r²SCAN with HSE06 band edges gives Va_Si in Ca2GeSiN4 (I-4, no. 82) a transition level above valence band (-3/-4) of 3.08 eV and a transition level below conduction band (-3/-4) of 1.93 eV.